DFT results

hydroxylated m-HfO$_{2}$(-111) (2.3 terminal OH/nm², 2.3 bridging OH/nm²), reaction MoF6 → MoF5* + F*, cell footprint 1.31 nm² by r2SCAN+rVV10 (remark: this method missed its lab check on barriers; a higher saddle may lie on the way; an unconfirmed saddle; other bonds change too) -> transition-state energy (relative to the separated reactants) -1.75 eV